Calculated properties

| crystal | symmetry | system | method | result |
|---|---|---|---|---|
| ordered In$_{0.4}$Al$_{0.6}$N | R3m, rhombohedral | - | PBEsol | cell parameter a 3.257 angstrom; c-axis length 40.45 angstrom |
| GdVO$_{4}$ (gadolinium vanadate) | I4$_{1}$/a, tetragonal | Cl atom occupying an O lattice site (Cl$_{O}$), 1 in every 16 substituted | PBEsol | cell parameter a 5.133 angstrom; c-axis length 11.38 angstrom; average distance from the dopant site to its nearest neighbor 2.345 angstrom; volume change per atom 4.268 % |
| Cd3PI3 | Pm | Hg substituting for Cd (site 2 of 3), 1 in 12 | HSE06 | cell parameter a 7.440 angstrom; cell parameter along the b axis 4.485 angstrom; c-axis length 7.838 angstrom; volume change per atom 0.126 % |
| SnTi$_{2}$ | P6$_{3}$/mmc, hexagonal | Hf atom occupying a Ti lattice site (Hf$_{Ti}$) (14-fold site), 1 in every 24 substituted | r²SCAN | cell parameter a 4.740 angstrom; c-axis length 5.633 angstrom; average distance from the dopant site to its 14 nearest neighbors 3.057 angstrom; volume change per atom 0.703 % |